Calculated properties

AgGeBi₂Te₄ in P2/m, under 2 GPa / DFT (PBEsol) / lattice constant a: 7.509 Å / lattice constant b: 4.235 Å / lattice constant c: 7.308 Å / density: 8.379 g/cm³ / mean distance to the nearest neighbour: 2.964 Å / mean distance from the Ge site to its 6 nearest neighbours: 2.915 Å
CdPtF₆ in P3̄1c / DFT (PBEsol) / shear modulus (Hill average): 15.35 GPa / Young's modulus (Hill average): 39.58 GPa / elastic constant C11: 41.08 GPa / elastic constant C12: 19.04 GPa / elastic constant C13: 28.01 GPa
TaNb2TiCo8 in P3m1 / AM05 / density of states within about 0.4 eV of the Fermi level: 1.520 states/eV per atom / spin polarisation near the Fermi level: -11.55 % / largest spin moment on one atom: 0.996 μB
Y₅Sc₃Sb₆As₂ in R3̄m / DFT-LDA (remark: doubtful: it includes the strain energy of another functional's geometry) / energy of formation: -1.20 eV/atom
Ag2SnS2Te in Cmc21, +1.5% uniaxial strain along [100], other dimensions held / SCAN0 / computed band gap: 1.98 eV
As2SSe2 in R-3m / HSE06+D3 / computed smallest direct gap: 0.959 eV
Cl in I4/mmm / rVV10 / density of states within about 0.2 eV of the Fermi level: 0.462 states/eV per atom / mean Fermi velocity: 11.00 10⁵ m/s
Ni2AuAgSb4 in P2/m / r2SCAN+rVV10 / density of states within about 0.2 eV of the Fermi level: 0.350 states/eV per atom
Al₅GaP₅As in P1 / RS-DDH+SOC / computed smallest direct gap: 2.246 eV
Pb₂I₃Br in P3̄m1 / HSE06 hybrid DFT (remark: doubtful: two programs disagree under PBEsol) / mean electron mass: 0.56 m_e
lacunar spinel Nb₄GaS₈ / DFT (PBEsol) / energy of formation: -1.10 eV/atom
MnAl₃ in P4₂/mnm, biaxially strained by -0.8% in the (001) plane / r2SCAN meta-GGA / density of states within about 0.4 eV of the Fermi level: 0.214 states/eV per atom / spin polarisation near the Fermi level: 46.97 % / largest spin moment on one atom: 1.133 μB